amorphous-phase InGaZnO4, O atom (bonded to 1 In, 2 Ga and 1 Zn; 3.07 Å from the defect) at interstitial H (charge -1; as H on metal; nearest metals In at 1.9 Å, In at 2.2 Å, Ga at 2.6 Å, Ga at 2.6 Å and Zn at 2.8 Å) / DFT-r2SCAN (remark: such values missed their lab check; a learned potential made the glass; usually not the lowest form at this charge) / oxygen-17 quadrupolar coupling C_Q: -3.43 MHz / asymmetry parameter of the nuclear quadrupole interaction: 0.62